Within HSE06, LaCaNaF6 in No. 143 (-3% biaxial strain in the (0001) plane, other dimensions held) is found to have a calculated bandgap of 10.0 eV. ZnSrC2O6 in No. 148 (-0.75% biaxial strain in the (10-10) plane) was studied in BEEF-vdW, where its mean atomic volume equals 12 Å^3/atom.